{"formula": "hydroxylated (001) surface of anatase TiO2 with 4.7 terminal OH groups per nm²", "case": "surface Ti atom (bonded to 5 O, and to O of the adsorbate; 1.6 Å below the adsorbate-free surface's top heavy atom) beside intact adsorbed acetylacetone (enol), adsorbed at an areal density of 0.78/nm²", "xc": "r2SCAN+rVV10", "remark": "the real surface's full reconstruction is left out", "shortest Ti–O bond [angstrom]": 1.81, "max. Ti-O bond distance [angstrom]": 1.99, "Ti–O(ads) bond length [angstrom]": 2.22}